{"compound": "bare Ir(111) versus methylated amorphous SiO2 (a model of SiOCH), with 2.8 Si-CH3 and 1.4 OH per nm²", "system": "initial uptake of bis(ethylcyclopentadienyl)ruthenium with no inhibitor, precursor at 10 Pa", "method": "transition-state theory on r²SCAN+rVV10 (no better than guessing on published processes)", "remark": "this method missed its lab check on sticking probabilities; first steps on ideal surfaces, not a film's selectivity; one patch of a glass that a learned potential made; the limits are for a further step that takes 1 s or no time; the slab may have a lower form; this approach missed its lab check on selectivity; uptake on Ir(111) may be too high; uptake on SiOCH may be too high", "lower limit of log_10[R_uptake(Ir(111))/R_uptake(SiOCH)] at 150 °C": 18.8, "maximum log10 ratio of uptake rates, Ir(111) over SiOCH, at 150 °C (upper bound)": 22.8}
{"compound": "amorphous MoO3 with 4.1 OH per nm² (a model of molybdenum's native oxide)", "system": "reaction Ru(EtCp)2 → C14H17Ru* + H* (by C-H scission; Ru(EtCp)2 = bis(ethylcyclopentadienyl)ruthenium) at a full inhibitor layer of pyridine (bound by pyridine → C5H4N* + H*; 2.0 per nm²), 1.46 nm² cell, gas at 10 Pa", "method": "transition-state theory on rev-vdW-DF2//r²SCAN+rVV10", "remark": "not checked against measurements; a higher saddle may lie on the way; a structure isn't fully relaxed; from a constrained structure, not a true saddle; its electronic state is in doubt; one patch of a glass that a learned potential made; the product can fall back, so it assumes a further step that takes 1 s; with estimated vibrations", "log10 of the site-normalized net reaction rate in s⁻¹ at 150 °C, with competing channels neglected": -33.4, "log10 of the site-normalized net reaction rate in s⁻¹ at 250 °C, with competing channels neglected": -28.1, "log10 of the site-normalized net reaction rate in s⁻¹ at 350 °C, with competing channels neglected": -25.8}
{"compound": "α-cristobalite SiO2(101) slab terminated with chlorine at 4.9 atoms/nm²", "system": "reaction Cl* + RuO4 → RuO4Cl* (bound by one of its O in the place of that Cl), 1.63 nm² cell", "method": "ωB97M-V//r²SCAN+rVV10", "remark": "not checked against measurements; its electronic state is in doubt", "reaction energy before product desorption, relative to the separated reactants [eV]": 0.39}
{"compound": "bare TiN(100) surface", "system": "reaction [C3H7O]* + MoO2Cl2 → Cl* + [C3H7O]MoO2Cl at a full inhibitor layer of isopropanol (bound by iPrOH → C3H7O* + ½ H2; 5.0 per nm²), less one molecule per cell,, 1.78 nm² cell", "method": "r²SCAN+rVV10", "net Bader charge of the reacting Ti atom at the TS [e]": 1.88, "net Bader charge of the reacting O atom at the TS [e]": -1.18, "net Bader charge of the reacting Mo atom at the TS [e]": 2.30, "net Bader charge of the reacting Cl atom at the TS [e]": -0.64}
{"compound": "Ru(0001) (clean surface)", "system": "tetrakis(dimethylamido)hafnium adsorbed on a full inhibitor layer of 1,2-ethanedithiol (bound by ethanedithiol → C2H5S2* + ½ H2; 3.2 per nm²), less one molecule per cell,, 1.57 nm² cell", "method": "r²SCAN+rVV10", "d_min(H_molecule–H_inhibitor) [Å]": 2.04, "Hf height of the precursor above the pristine layer's top heavy atom [Å]": 2.5, "net QTAIM (Bader) charge of the adsorbed species [e]": -0.05}
{"compound": "amorphous HfO2 with 6.7 OH per nm²", "system": "acetone adsorbed, 1.19 nm² cell", "method": "transition-state theory on optB88-vdW//r²SCAN+rVV10", "remark": "not checked against measurements; one patch of a glass that a learned potential made", "Arrhenius Ea for molecular desorption at 250 °C [eV]": 0.97, "log10 of the molecular desorption rate constant in s⁻¹ at 150 °C": 5.6, "log10 of the molecular desorption rate constant in s⁻¹ at 250 °C": 7.9, "log10 of the molecular desorption rate constant in s⁻¹ at 350 °C": 9.4, "log10 of the molecular desorption rate constant in s⁻¹ at 450 °C": 10.4}
{"compound": "amorphous WO3 with 4.1 OH per nm² (a model of tungsten's native oxide)", "system": "reaction C2H5O* + H2O → EtOH + OH* at a full inhibitor layer of ethanol (bound by EtOH + OH* → C2H5O* + H2O; 3.4 per nm²), 1.46 nm² cell", "method": "ωB97M-V//r²SCAN+rVV10", "remark": "r2SCAN+rVV10 missed its lab check on layers' densities and losses; one patch of a glass that a learned potential made", "reaction energy before product desorption, relative to the separated reactants [eV]": 0.28, "overall reaction energy, separated reactants to separated products [eV]": 0.34, "E(separated products) − E(separated reactants), with the surface annealed [eV]": 0.20, "energy of desorption of the volatile product [eV]": 0.05}
{"compound": "AlN(0001), with NH2 on three in four of the top Al atoms and NH3 on the rest, carrying the product of Ru(chd)(CO)3 → Ru(chd)(CO)2* + CO", "system": "H2 adsorbed, 1.00 nm² cell, gas at 10 Pa", "method": "transition-state theory on r²SCAN+rVV10", "remark": "not checked against measurements; the polar slab has an unscreened field", "log₁₀ of the equilibrium fractional surface coverage of the undissociated molecule at 250 °C, reactions excluded": -7.6}
{"compound": "W(110) (clean surface)", "system": "reaction [C7H17NO2Si]H* + Hf(NMe2)4 → [C7H17NO2Si]Hf(NMe2)3* + HNMe2 (Hf(NMe2)4 = tetrakis(dimethylamido)hafnium) at a full inhibitor layer of (3-aminopropyl)triethoxysilane (bound by APTES → SiC7H18NO2* + C2H5O*; 1.3 per nm²), 1.48 nm² cell", "method": "r²SCAN+rVV10", "remark": "the reference layer relaxed to a lower form", "shorter reacting H-N distance at the transition state [Å]": 1.30, "transition-state H-N distance of the reacting pairs, longer of the two [Å]": 1.32, "shorter reacting Hf-N distance at the transition state [Å]": 2.26, "transition-state Hf-N distance of the reacting pairs, longer of the two [Å]": 2.34}
{"compound": "Cu2O(100) with 5.6 bridging OH per nm² (a model of copper's native oxide), carrying the product of O-H* + RuCpEt(CO)2 → O-RuEt(CO)2* + CpH", "system": "reaction RuEt(CO)2* + H2 → RuH(CO)2* + C2H6, 1.43 nm² cell, gas at 10 Pa", "method": "transition-state theory on optB88-vdW//r²SCAN+rVV10", "remark": "not checked against measurements; a higher saddle may lie on the way; its electronic state is in doubt; the path was followed in a higher electronic state; the precursor's own reaction is doubtful", "lg(k_rev/s⁻¹), T = 250 °C": 4.0}
{"compound": "bare NiAl(110) surface", "system": "reaction [C4H9S]* + HfCl4 → Cl* + [C4H9S]HfCl3 at a full inhibitor layer of butanethiol (bound by BuSH → C4H9S* + ½ H2; 6.5 per nm²), less one molecule per cell,, 0.92 nm² cell, gas at 10 Pa", "method": "transition-state theory on rev-vdW-DF2//r²SCAN+rVV10", "remark": "not checked against measurements; a structure isn't fully relaxed; from a constrained structure, not a true saddle; the reference layer relaxed to a lower form; the top may be a constrained point on the way into the layer; with estimated vibrations", "log10 k_fwd (k_fwd in s⁻¹, adsorbed reactant) at 250 °C": -21.5}
{"compound": "bare amorphous Al2O3", "system": "bis(ethylcyclopentadienyl)ruthenium adsorbed on a full inhibitor layer of aniline (bound by aniline → C6H6N* + H*; 2.7 per nm²), 1.11 nm² cell", "method": "optB88-vdW//r²SCAN+rVV10", "remark": "not checked against measurements; one patch of a glass that a learned potential made", "molecular adsorption energy, E(surface + molecule) − E(surface) − E(molecule) [eV]": -1.65}
{"compound": "clean (010) surface of orthorhombic NiSi (Pnma, b < a and b < c)", "system": "bis(ethylcyclopentadienyl)ruthenium adsorbed on a full inhibitor layer of butanethiol (bound by BuSH → C4H9S* + H*; 4.4 per nm²), less one molecule per cell,, 1.13 nm² cell", "method": "r²SCAN+rVV10", "remark": "not checked against measurements; a better pose may have been missed; the reference layer relaxed to a lower form; the slab has a lower form", "molecular adsorption energy, E(surface + molecule) − E(surface) − E(molecule) [eV]": -0.64}
{"compound": "(0001) facet of wurtzite-type ZnO bearing 5.6 bridging hydroxyl (OH) groups per square nanometer", "system": "reaction [C6H6N]* + MoCl5 → Cl* + [C6H6N]MoCl4 at a full inhibitor layer of aniline (bound by aniline + OH* → C6H6N* + H2O; 4.9 per nm²), less one molecule per cell,, 1.44 nm² cell, gas at 10 Pa", "method": "transition-state theory on r²SCAN+rVV10", "remark": "not checked against measurements; from a constrained structure, not a true saddle; in the adsorbed product the ligand only bridges to the surface; its electronic state is in doubt; other bonds change too; the adsorbed precursor is ionized, so this holds only at about one per cell; the polar slab has an unscreened field; the reference layer relaxed to a lower form; with estimated vibrations", "log10 of the site-normalized net reaction rate in s⁻¹ at 250 °C, with competing channels neglected": -3.8, "log10 of the site-normalized net reaction rate in s⁻¹ at 400 °C, with competing channels neglected": -3.1, "log10 of the site-normalized net reaction rate in s⁻¹ at 550 °C, with competing channels neglected": -2.6}
{"compound": "a-Si3N4 surface bearing 4.3 NH2 groups and 4.3 NH groups per nm²", "system": "reaction N-H* + MoCp2H2 → N-MoH(C5H5)2* + H2 (MoCp2H2 = bis(cyclopentadienyl)dihydridomolybdenum) at a full inhibitor layer of acetic acid (bound by AcOH + NH2* → C2H3O2* + NH3; 4.3 per nm²), 1.16 nm² cell, gas at 10 Pa", "method": "transition-state theory on optB88-vdW//r²SCAN+rVV10", "remark": "not checked against measurements; a spectator ligand has slipped on or left its metal; an unconfirmed saddle; its edge-sharing tetrahedra may be unusually reactive; one patch of a glass that a learned potential made; the separated products may be too high; the slab has a lower form; with estimated vibrations", "log10 of the site-normalized net reaction rate in s⁻¹ at 150 °C, with competing channels neglected": -26.2, "log10 of the site-normalized net reaction rate in s⁻¹ at 250 °C, with competing channels neglected": -21.5, "log10 of the site-normalized net reaction rate in s⁻¹ at 350 °C, with competing channels neglected": -18.3}
{"compound": "disordered RuO2 layer on Ru(0001), with 3.8 OH per nm² (a model of ruthenium's native oxide)", "system": "reaction O-H* + HfCpCl3 → O-Hf(C5H5)Cl2* + HCl (HfCpCl3 = trichloro(cyclopentadienyl)hafnium), 1.57 nm² cell, gas at 10 Pa", "method": "transition-state theory on optB88-vdW//r²SCAN+rVV10", "remark": "r2SCAN+rVV10 missed its lab check on sticking probabilities; a higher saddle may lie on the way; a structure isn't fully relaxed; includes a change of the surface's moments; its electronic state is in doubt; one patch of a glass that a learned potential made; other bonds change too; with estimated vibrations", "log10 of the site-normalized net reaction rate in s⁻¹ at 150 °C, with competing channels neglected": -2.4, "log10 of the site-normalized net reaction rate in s⁻¹ at 250 °C, with competing channels neglected": 0.6, "log10 of the site-normalized net reaction rate in s⁻¹ at 350 °C, with competing channels neglected": 2.0, "log10 of the site-normalized net reaction rate in s⁻¹ at 450 °C, with competing channels neglected": 1.6}
{"compound": "Si0.5Ge0.5(100)-2×1 surface with one chlorine atom bonded to each end of every dimer", "system": "reaction Cl* + Si3H8 → H* + SiH(SiH3)2Cl, 1.22 nm² cell, gas at 10 Pa", "method": "transition-state theory on rev-vdW-DF2//r²SCAN+rVV10", "remark": "this method missed its lab check on sticking probabilities; one random arrangement of the alloy", "log10 of the site-normalized net reaction rate in s⁻¹ at 150 °C, with competing channels neglected": -14.2, "log10 of the site-normalized net reaction rate in s⁻¹ at 250 °C, with competing channels neglected": -11.8, "log10 of the site-normalized net reaction rate in s⁻¹ at 350 °C, with competing channels neglected": -10.0, "log10 of the site-normalized net reaction rate in s⁻¹ at 450 °C, with competing channels neglected": -8.8}
{"compound": "clean CoSi2(111) whose top three atomic planes are Si, Co and Si, in that order", "system": "reaction MoCl5 → MoCl4* + Cl* at a full inhibitor layer of aniline (bound by aniline → C6H6N* + H*; 3.6 per nm²), less one molecule per cell,, 1.10 nm² cell, gas at 10 Pa", "method": "transition-state theory on optB88-vdW//r²SCAN+rVV10", "remark": "not checked against measurements; from a constrained structure, not a true saddle; with estimated vibrations", "Arrhenius activation energy Ea with the adsorbed state as initial state, T = 400 °C [eV]": 0.70, "log10 k_fwd (k_fwd in s⁻¹, adsorbed reactant) at 400 °C": 8.0, "lg(k_rev/s⁻¹), T = 400 °C": 2.4, "decadic logarithm of the reaction probability per incident molecule at 400 °C": 0.0}
{"compound": "hydroxylated h-La2O3(0001) with 10.0 OH nm⁻²", "system": "reaction Ru(tmm)(CO)3 → RuC7H6O3* (in which the surface's O-H bond parts; Ru(tmm)(CO)3 = tricarbonyl(trimethylenemethane)ruthenium) at a full inhibitor layer of butanethiol (bound by BuSH + OH* → C4H9S* + H2O; 5.8 per nm²), less one molecule per cell,, 1.20 nm² cell, gas at 10 Pa", "method": "transition-state theory on rev-vdW-DF2//r²SCAN+rVV10", "remark": "not checked against measurements; a higher saddle may lie on the way; an unconfirmed saddle; the slab has a lower form; the surface has many forms, and lower ones may exist; with estimated vibrations", "Arrhenius activation energy Ea with the adsorbed state as initial state, T = 250 °C [eV]": 2.52, "log10 k_fwd (k_fwd in s⁻¹, adsorbed reactant) at 250 °C": -12.0, "log10 of the forward rate per site in s⁻¹ at 250 °C, ignoring the reverse reaction": -20.8}
{"compound": "wurtzite CoO(0001) with 5.7 bridging OH per nm² (a model of cobalt's native oxide)", "system": "reaction HfCp(NMe2)3 → Hf(C5H5)(NMe2)2* + NMe2* (HfCp(NMe2)3 = (cyclopentadienyl)tris(dimethylamido)hafnium), 1.40 nm² cell", "method": "optB88-vdW//r²SCAN+rVV10", "remark": "r2SCAN+rVV10 missed its lab check on barriers; a lower path may exist; includes a rearrangement of the surface; this method nearly closes the oxide's gap", "activation energy Ea referenced to the adsorbed state [eV]": 0.26}
{"compound": "GaN(0001), with OH on three in four of the top Ga atoms and H2O on the rest", "system": "reaction O-H* + MoCl5 → O-MoCl4* + HCl, 1.05 nm² cell", "method": "ωB97M-V//r²SCAN+rVV10", "remark": "r2SCAN+rVV10 missed its lab check on barriers; a higher saddle may lie on the way; other bonds change too; the polar slab has an unscreened field; the slab has a lower form", "TS energy relative to separated reactants [eV]": -0.66}
{"compound": "Cu(111) (clean surface)", "system": "(cyclopentadienyl)tris(dimethylamido)hafnium adsorbed on a full inhibitor layer of (dimethylamino)dimethyl(octyl)silane (bound by SiMe2(nOct)(NMe2) → SiC12H28N* + ½ H2; 1.3 per nm²), less one molecule per cell,, 1.48 nm² cell, gas at 10 Pa", "method": "transition-state theory on r²SCAN+rVV10", "remark": "not checked against measurements; with estimated vibrations", "log₁₀ of the equilibrium fractional surface coverage of the undissociated molecule at 250 °C, reactions excluded": -2.4}
{"compound": "Mo(110) (clean surface)", "system": "reaction Si(OH)(OtBu)3 → Si(OtBu)3* + OH* (Si(OH)(OtBu)3 = tris(tert-butoxy)(hydroxy)silane) at a full inhibitor layer of butanethiol (bound by BuSH → C4H9S* + ½ H2; 5.9 per nm²), less one molecule per cell,, 1.54 nm² cell, gas at 10 Pa", "method": "transition-state theory on optB88-vdW//r²SCAN+rVV10", "remark": "not checked against measurements; a structure isn't fully relaxed; a surface atom is drawn up, over an unknown barrier; from a constrained structure, not a true saddle; with estimated vibrations", "Arrhenius activation energy Ea with the adsorbed state as initial state, T = 250 °C [eV]": 7.38, "log10 k_fwd (k_fwd in s⁻¹, adsorbed reactant) at 250 °C": -58.9, "decadic logarithm of the reaction probability per incident molecule at 250 °C": -69.7}
{"compound": "(110) face of silicon in which every outermost atom carries one hydrogen atom", "system": "reaction Ru(dmbd)(CO)3 → Ru(dmbd)(CO)2* + CO (Ru(dmbd)(CO)3 = tricarbonyl(2,3-dimethylbutadiene)ruthenium), 1.25 nm² cell, gas at 10 Pa", "method": "transition-state theory on rev-vdW-DF2//r²SCAN+rVV10", "remark": "this method missed its lab check on sticking probabilities", "Arrhenius activation energy Ea with the adsorbed state as initial state, T = 250 °C [eV]": 1.58, "log10 k_fwd (k_fwd in s⁻¹, adsorbed reactant) at 250 °C": -1.9, "lg(k_rev/s⁻¹), T = 250 °C": 8.0, "decadic logarithm of the reaction probability per incident molecule at 250 °C": -16.4}